DFT results

[WC] Cd2ZnS2Se [P3m1]: conduction-band effective mass = 0.09 mₑ
[HISS] α-BiFeO₃, under biaxial strain of +2% in the (11-20) plane: conduction-band effective mass = 1.91 mₑ
[mTASK] MoO₃ [P6₃]: conduction-band effective mass = 0.99 mₑ
[HISS+SOC] InSiGe2C3N [Pm]: conduction-band effective mass = 0.37 mₑ
[mBJ] Y4SiO8 [C2/m], at 6 GPa: conduction-band effective mass = 1.47 mₑ
[DFT (PBEsol)] K₂Zn₂STeSe [Cm]: conduction-band effective mass = 0.22 mₑ
[r2SCAN+D3(BJ)] CBr₄ [C2/c], pressure: 8 GPa: conduction-band effective mass = 1.28 mₑ
[DFT (r2SCAN)] SrPb₄Se₄S [Immm], (100) in-plane biaxial strain of -3%, no out-of-plane cell relaxation: conduction-band effective mass = 0.26 mₑ
[r2SCAN+rVV10] Lu₂S₃ [R-3m], under biaxial strain of +1% in the (0001) plane: conduction-band effective mass = 0.62 mₑ
[DFT (PBEsol)] Ag₃PSe₄ [Pmn2₁]: conduction-band effective mass = 0.14 mₑ
[HSE06+D3] Hf₃S₅Se [Cm], sheared by +1.5% between the [010] and [100] axes (remark: doubtful): conduction-band effective mass = 0.57 mₑ
[r2SCAN+D3(BJ)] C₅H₈N₄O₄ [Cc], pressure: 6 GPa (remark: doubtful: two programs disagree under rVV10): conduction-band effective mass = 3.31 mₑ
[DFT (PBEsol)] HfZr3O8 [P1], -0.75% biaxial strain in the (001) plane (remark: doubtful): conduction-band effective mass = 1.78 mₑ
[MVS] C₂₈H₃₂ZnO₉ [C2]: conduction-band effective mass = 3.11 mₑ
[r2SCAN-L] Yb2O2Se [P-3m1], at 3 GPa (remark: doubtful): conduction-band effective mass = 0.44 mₑ
[DFT (r2SCAN)] MgScAlTe4 [I-4], +1% uniaxial strain along [110], other dimensions held: conduction-band effective mass = 0.58 mₑ
[DFT (PBEsol)] CaSnZn₂O₄ [Pmm2]: conduction-band effective mass = 0.60 mₑ
[TASK] Li₃TaS₃Te [R3m]: conduction-band effective mass = 1.98 mₑ
[DFT (PBEsol)] ramsdellite TiO2 [Pnma], +1.5% uniaxial strain along [010]: conduction-band effective mass = 2.48 mₑ; vs lab value: unstrained TiO2 (anatase, I41/amd): electron mass 1 m_e (approximate)
[DFT (LDA)] NaCdI₃ [R-3]: conduction-band effective mass = 0.23 mₑ
[DFT (PBEsol)] SiO₂ [P6₂22], uniaxial strain ε = +0.8% along [0001]: conduction-band effective mass = 0.53 mₑ; vs lab value: SiO2 (amorphous): electron mass 0.5 m_e (film, tunnelling effective mass, thermally grown thin oxide, Fowler-Nordheim tunnelling)
[HSE12s+SOC] fergusonite LuNbO4 [C2/c], -2% uniaxial strain along [010] (remark: doubtful): conduction-band effective mass = 1.46 mₑ
[DFT (PBEsol)] InLiO₂ [P6₃/mmc]: conduction-band effective mass = 0.32 mₑ
[DFT (LDA)] ZnH₁₂TeO₉ [R3]: conduction-band effective mass = 1.67 mₑ